Calculated properties

compound; space group; theory; remark; ΔEf [eV/atom]
ordered In₀.₂₅Ga₀.₅Al₀.₂₅P; Cm; WC; doubtful: it includes the strain energy of another functional's geometry; -0.4
LaFeS3; Pm-3m; SevenNet-l3i5 (machine-learned potential); -; -1.0
TiHfC2; P63mc; PET-MAD-S 1.6 (machine-learned potential); -; -0.6
TiFePtNi; Pmmm; DFT-PBE; -; -0.5